Simulation summary

When Hf$_5$N$_6$Nb in #12 is calculated with r²SCAN, the density is 12.89 g/cc, the formation energy ΔE$_{cp}$ relative to the most competing phases is 43 meV per atom, the cohesive energy per atom is 7.36 eV per atom and the density of states at the Fermi level is 0.26 per eV per atom. We ran r²SCAN on C$_3$HfTa$_2$ in #164 and found that its elongation of the crystal's equilibrium form is 1, its ECS flatness is 1.001, its area fraction of the dominant facet family in the Wulff shape is 100 %, its average surface energy of the equilibrium crystal shape is 1.79 J/m², its formation energy of a 5 nm nanoparticle is -0.661 eV per atom and its particle sphericity from the Wulff construction is 0.81. We ran r2SCAN+rVV10, with faces that a learned potential relaxed and DFT didn't on Cs$_2$In$_7$Sb in #99 and found that its 5 nm particle formation energy from slabs optimized with a machine learning potential rather than DFT is -0.149 eV per atom. We ran HSE06 on CaF$_6$Sn in #225 and found that its calculated bandgap is 8.13 eV. We ran r2SCAN+rVV10 on a B$_2$BiLuO$_6$(10-14) slab in #148 and found that its γ$_{surf}$ is 0.79 J/m². When MgN$_5$Ti$_4$ in #87 is calculated with r²SCAN, the formation enthalpy is -1.82 eV per atom. When O$_7$Sb$_3$Ta in #4 is calculated with HSE06, the calculated E$_g$ (direct) is 4.07 eV. We ran r2SCAN+U on MgO$_6$Si$_2$V in #15 and found that its mean atomic volume is 10.3 Å³ per atom.